Simulation summary

Calculations on neutral antisite Fe on the Pd sublattice (Fe$_{Pd}$) in FePd$_3$ [P6$_3$/mmc] (periodic cell with 24 atoms) with HSE06 yield a near-Fermi-level density of states (DOS, window half-width ≈ 0.4 eV) of 0.354 states/eV per atom, a DOS spin polarization near E$_F$ of -31.06 %, a total spin magnetic moment of the cell of 29.34 μ_B and a largest single-site spin moment (m$_{max}$) of 3.851 μ_B.
With r2SCAN+rVV10, we obtain for B substituting for N (B$_{N}$) (site 2 of 2) in Hf$_7$TiC$_6$N$_2$ [Cm] (site fraction 1/4) a near-Fermi-level density of states (DOS, window half-width ≈ 0.4 eV) of 0.140 states/eV per atom.
Calculations on D019 Ti$_3$In [P6$_3$/mmc] with LDA (remark: doubtful: the average over energy may be far from the value at the Fermi level itself, and can even change the other way) yield a near-Fermi-level density of states (DOS, window half-width ≈ 0.4 eV) of 1.305 states/eV per atom.
Calculations on LuGaC [P21/m] with r2SCAN+SOC yield a near-Fermi-level density of states (DOS, window half-width ≈ 0.4 eV) of 0.114 states/eV per atom.